Calculated properties

Crystal, Symmetry, Case, Theory, Remark, Result
CdAsP, C2, -, DFT-PBEsol, doubtful, direction-averaged hole mass m_h (harmonic mean) 0.731 m_e
Ta7W, R-3m, -, MS-B86bl, -, computed bandgap 0.00 eV
Rb2TiClBr5, "I4mm, tetragonal", -, optB88-vdW, -, cell volume per atom 31.0 Å³/atom
TaTiN, P4/nmm, -, MACE-MPA-0 (machine-learned potential), -, ΔE_f -0.85 eV atom⁻¹
Al6PAs5, "R3, rhombohedral", -, PBE0, -, computed bandgap 3.13 eV
Sc4SbS2, "Cmcm, orthorhombic", -4.5% (001) biaxial strain, HISS, -, "mean density of states in a window of roughly ±0.4 eV centred on E_F 0.371 states/eV per atom; strain energy 41.69 meV/atom; average in-plane normal stress (+ tensile, − compressive) -7.489 GPa"
SrHg2Ga2 intermetallic, "P4/nmm, tetragonal", "(110) in-plane biaxial strain of +2%, no out-of-plane cell relaxation", DFT-r2SCAN, doubtful, mean density of states in a window of roughly ±0.2 eV centred on E_F 0.335 states/eV per atom
Mn4ZrFe5 intermetallic, "P4/mmm, tetragonal", at 6 gigapascals, PET-OMat-S (machine-learned potential), -, K_0 209 GPa